Calculations on the band of the Si-O stretch of OH bonded to Hf and Si (one mode per cell) at the reacting site after the step Hf-O-H* + TiCl4 → Hf-O-TiCl3* + HCl (earlier: HfCl4 binds at O-H and loses Cl as HCl, then H2O replaces the grafted group's Cl with OH, releasing HCl (three times)) on Q³ α-cristobalite SiO2(101) surface (4.9 SiOH nm⁻²) (1.6 nm² cell) with rev-vdW-DF2 (remark: not checked against measurements; the product may have lower forms; less sure, as it couples to atoms that were held) yield an infrared intensity (per cell, field normal to the surface) of 0.2 km/mol.
Calculations on the reaction Rh(C2H4)2(acac)* → Rh(C2H4)2* + acac* on Rh(111) precovered with 5.7 NH per nm² (1.57 nm² cell, acac: acetylacetonate) with harmonic transition-state theory on r²SCAN+rVV10//rev-vdW-DF2 (remark: the same calculation in rev-vdW-DF2 missed its lab check on clean surfaces' barriers; the barrier may be far too high, as the path may not begin at the reactant's lowest pose; any barrier to entering the layer is left out; the slab's lower magnetic state isn't used; may be too fast, as any rise to the separated fragments isn't counted) yield a log10 of the reaction probability per collision from the gas (300 °C, if the layer doesn't block it) of -0.2.